## AgCr2PaO8 (I-4m2)
r²SCAN shifted to the HSE06 gap results
calculated absorption onset energy minus bandgap: 0.38 eV
threshold energy for direct absorption of 10 per micrometer: 3.13 eV
direct absorption coefficient at 589 nm: 0.00 per μm
η_max of an ideal 0.5 μm thick solar cell (direct transitions only): 12.3 %

## tetragonal MgZrSb (P4/nmm)
r2SCAN results
optical absorption per unit volume of a small spherical particle in water between 400 and 700 nm: 7.7 μm²/μm³
optical absorption per unit volume of a small spherical particle in water between 700 and 1350 nm: 2.3 μm²/μm³